{"formula": "amorphous InGaZnO4 quenched at 270 K/ps", "case": "Zn atom (bonded to 4 O at 1.85 to 2.09 Å), no defects, quench #2", "xc": "HSE06 on r²SCAN geometries", "remark": "such values missed their lab check; a learned potential made the glass", "QCC C_Q for Zn-67 [MHz]": -40.4}
{"formula": "amorphous In-Ga-Zn-O (In:Ga:Zn = 1:1:4)", "case": "Zn atom (bonded to 4 O at 1.95 to 1.99 Å) (the higher in coupling of 2 such), no defects, quench #1", "xc": "LAK on r²SCAN geometries", "remark": "such values missed their lab check; a learned potential made the glass", "QCC C_Q for Zn-67 [MHz]": 2.9}
{"formula": "amorphous In-Ga-Zn-O (In:Ga:Zn = 1:1:2)", "case": "Zn atom (bonded to 4 O; 2.50 Å from the defect) at interstitial H (charge +1; as a hydroxyl; nearest metals Zn at 2.5 Å, Zn at 2.6 Å, In at 2.7 Å, In at 2.8 Å and Ga at 2.9 Å)", "xc": "HSE06 on r²SCAN geometries", "remark": "such values missed their lab check; a learned potential made the glass; includes a lasting rearrangement of the glass", "QCC C_Q for Zn-67 [MHz]": -21.9}